r2SCAN on r2SCAN+rVV10 geometries run on bare C54-phase TiSi2(001), surface Si atom (bonded to Si and 3 Ti, and to N of the adsorbate; 0.1 Å above the adsorbate-free surface's top heavy atom) beside intact adsorbed SiH2(NHtBu)2, adsorbate coverage of 0.64 per nm² (remark: the thin slab distorts; the surface is metastable, as it has a lower form; at best metastable, as a reacted form is lower) finished: Bader charge of Si (ground state) = -0.07 e, Bader charge of Si (with the core hole, counting its charge) = -0.66 e
r2SCAN run on molybdenum monocarbide (space group P-6m2, #187), silicon diffusing by the vacancy mechanism, occupying the Mo lattice site, associated with a missing Mo atom finished: Bader charge of Si (at the transition state) = 1.95 e, magnetic moment of Si (at the transition state) = 0 μB, relaxation volume (at the transition state) = 0.4 Å³, shortest Si-C distance (at the transition state) = 2.06 Å, shortest Si-Mo distance (at the transition state) = 2.55 Å
r2SCAN on r2SCAN+rVV10 geometries run on adsorbate-free β-Si3N4(0001), surface Si atom (bonded to 3 N, and to N of the adsorbate; 0.2 Å below the adsorbate-free surface's top heavy atom; one of 3 alike) beside intact adsorbed Zr(NMe2)4, adsorbate coverage of 0.67 per nm² (remark: the surface is metastable, as it has a lower form; partly dissociated, with a bond stretched by over 18%) finished: Bader charge of Si (ground state) = 3.05 e, Bader charge of Si (with the core hole, counting its charge) = 2.94 e, range of the initial-state Si 2p3/2 shifts over the like atoms (highest less lowest) = 0.08 eV
r2SCAN on r2SCAN+rVV10 geometries run on bare silicon (111) in the adatom and rest-atom (2×2) reconstruction, surface Si atom (bonded to 3 Si, and to Si of the adsorbate; 1.1 Å below the adsorbate-free surface's top heavy atom) beside reacted SiH2Cl2 (split into ClH2Si (on Si) and Cl (on Si)), adsorbate coverage of 0.65 per nm² (remark: the real surface's full reconstruction is left out; other products may be lower) finished: Bader charge of Si (ground state) = 0.18 e, Bader charge of Si (with the core hole, counting its charge) = -1.59 e
r2SCAN run on zinc-blende gallium(III) arsenide (space group F-43m, #216), silicon–silicon complex (Si_As–Si_Ga), charge 0, atom: Si with 1 Si at 2.34 Å and 3 As at 2.40 to 2.41 Å, part of the defect finished: Bader charge of Si (ground state) = 0.75 e
r2SCAN on r2SCAN+rVV10 geometries run on bare monoclinic ZrO2(-111), Si atom (bonded to 4 Cl, and to O of the surface) of intact adsorbed SiCl4, coverage 0.75 per nm² (remark: at best metastable, as a reacted form is lower) finished: Bader charge of Si (ground state) = 2.93 e, Bader charge of Si (with the core hole, counting its charge) = 2.33 e, adsorbate's gain of Bader electrons with the core hole (which overstates the charge transfer) = 0.30
r2SCAN on r2SCAN+rVV10 geometries run on Cu(111) (clean surface), Si atom (bonded to 2 O and 2 C) of intact adsorbed SiMe2(OMe)2, adsorbate coverage of 1.14 per nm² (remark: the hole is probably overscreened in this small cell) finished: Bader charge of Si (with the core hole, counting its charge) = 2.58 e, adsorbate's gain of Bader electrons with the core hole (which overstates the charge transfer) = 0.38
r2SCAN on r2SCAN+rVV10 geometries run on bare Si0.5Ge0.5(100) in the p(2×2) buckled-dimer reconstruction, Si atom (in Cl3Si; bonded to 3 Cl, and to Ge of the surface) of reacted SiCl4 (split into Cl3Si (on Ge) and Cl (on Si)), adsorbate coverage of 0.82 per nm² (remark: one random arrangement of the alloy; other products may be lower) finished: Bader charge of Si (ground state) = 2.18 e, Bader charge of Si (with the core hole, counting its charge) = 1.54 e, adsorbate's gain of Bader electrons with the core hole (which overstates the charge transfer) = 0.66